Formula; Case; Functional; Remark; Result
the reaction CH3CH(CH3)OH* → CH3CH(CH2)OH* + H* on Ir(111) precovered with 1.9 (MeCp) per nm²; 1.61 nm² cell; harmonic transition-state theory on RPBE//rev-vdW-DF2; "any barrier to entering the layer is left out; may be too fast, as any rise to the separated fragments isn't counted"; log10 of the reaction probability per collision from the gas (300 °C, if the layer doesn't block it) -18.2
amorphous indium-zinc oxide (2:1 In:Zn); "O atom (bonded to 4 In; 3.53 Å from the defect) (the higher in coupling of 2 such) at interstitial H (charge +1; as a hydroxyl; nearest metals In at 2.6 Å, In at 2.7 Å, In at 2.8 Å, In at 2.9 Å and In at 3.0 Å)"; HSE06 on r2SCAN geometries; "such values missed their lab check; a learned potential made the glass"; quadrupole coupling C_Q of ¹⁷O 2.94 MHz